DFT results

Calculations on a Ni interstitial in hexagonal gallium nitride (charge +2, spin 1, about C3v symmetry, nucleus: N with 4 Ga at 1.99 to 2.01 Å and 1 Ni at 2.32 Å, 2.32 Å from the atom with the most spin, mean of 3 alike) with PBEsol on HSE06 geometries yield a ¹⁴N Fermi contact hyperfine constant of 9.03 MHz, a ¹⁴N anisotropic hyperfine constant b (A∥ = a + 2b) of 2.45 MHz, a C_Q(¹⁴N) of -0.81 MHz and a Voronoi atomic spin population ρ of 0.088 electrons.
With PBEsol on HSE06 geometries, we obtain for an O interstitial paired with an O interstitial in β-silicon nitride (charge -1, spin 1/2, about C1 symmetry, nucleus: N with 3 Si at 1.68 to 1.73 Å, 2.39 Å from the atom with the most spin) a ¹⁴N Fermi contact hyperfine constant of 17.0 MHz, a ¹⁴N anisotropic hyperfine constant b (A∥ = a + 2b) of 3.96 MHz, a C_Q(¹⁴N) of -1.63 MHz and a Voronoi atomic spin population ρ of 0.075 electrons.
Calculations on Zn at the Si position in sinoite (disilicon dinitride oxide) (charge 0, spin 1, about C1 symmetry, nucleus: N with 2 Si at 1.66 to 1.67 Å and 1 Zn at 1.92 Å, 3.03 Å from the atom with the most spin) with r2SCAN on HSE06 geometries (remark: in a test radical the isotropic part was over 25% off the all-electron value) yield a ¹⁴N Fermi contact hyperfine constant of 8.15 MHz and a ¹⁴N anisotropic hyperfine constant b (A∥ = a + 2b) of 2.09 MHz.
With HSE06, we obtain for C at the N position paired with a H interstitial in wurtzite aluminum nitride (P63mc) (charge -1, spin 1/2, about Cs symmetry, nucleus: N with 4 Al at 1.87 to 1.90 Å, 2.62 Å from the atom with the most spin) (remark: this charge is never the stable one) a ¹⁴N Fermi contact hyperfine constant of 8.16 MHz, a ¹⁴N anisotropic hyperfine constant b (A∥ = a + 2b) of 1.61 MHz, a C_Q(¹⁴N) of 0.10 MHz, an EFG asymmetry parameter η of 0.47, a Voronoi atomic spin population ρ of 0.031 electrons and an integrated s spin density inside the atomic PAW sphere of 0.003 electrons.